Simulation summary

Nb₃AlC₂ (P6₃/mmc), (0001) plane strained biaxially by -1%
functional: r2SCAN+D3(BJ)
density of states within about 0.4 eV of the Fermi energy: 0.238 states/eV per atom

ReRu (P3m1), -1.5% biaxial strain in the (0001) plane
functional: PBEsol
density of states within about 0.2 eV of the Fermi energy: 0.746 states/eV per atom
energy difference ΔE with respect to the unstrained lattice: 15.78 meV atom⁻¹
mean in-plane stress (negative in compression): -12.63 GPa

HfRuSi (F-43m)
functional: r²SCAN
volume: 18.0 A^3/atom

Sc2AlN3 (Immm), +1% biaxial strain in the (001) plane
functional: r²SCAN
cell parameter a: 3.098 Å
length of lattice vector b: 4.481 Å
cell parameter along the c axis: 9.154 Å
D_calc: 4.154 g/cm^3
mean nearest-neighbour (NN) spacing: 2.137 Å
minimum first-shell distance around Sc: 2.172 Å

ordered WS₁.₅Se₀.₅ (P3m1)
functional: vdW-DF-cx
remark: doubtful: it includes the strain energy of another functional's geometry
formation energy per atom: -0.73 eV atom⁻¹

LaLuSc₂O₆ (I-42m)
functional: PBEsol
calculated E_gap: 3.41 eV

AgInSn (Cm), -1% biaxial strain in the (010) plane
functional: PET-MAD-S 1.6 (machine-learned potential)
remark: doubtful
energy difference ΔE with respect to the unstrained lattice: 0.989 meV atom⁻¹
mean in-plane stress (negative in compression): -0.729 GPa

Ni₅Zn₂Al₃ (P4/mmm), +2% biaxial strain in (100), no Poisson relaxation
functional: rev-vdW-DF2
density of states within about 0.2 eV of the Fermi energy: 0.509 states/eV per atom

PdNiGe₂ (Pmn2₁), (001) plane strained biaxially by +0.75%
functional: r²SCAN
density of states within about 0.2 eV of the Fermi energy: 0.298 states/eV per atom
energy difference ΔE with respect to the unstrained lattice: 0.952 meV atom⁻¹
mean in-plane stress (negative in compression): 1.447 GPa

TiSiN2O (P21), +3% biaxial strain in the (001) plane
functional: r²SCAN
longest center-to-vertex distance in the Si coordination polyhedron: 1.752 Å
strain component in the direction normal to (001): -2.959 %

AgCu₂Sn (Pm)
functional: r²SCAN
volume: 15.8 A^3/atom

FePdCo₂ (P4/mmm)
functional: PBEsol
remark: doubtful
mean magnitude of the group velocity on the Fermi surface: 3.205 10⁵ m/s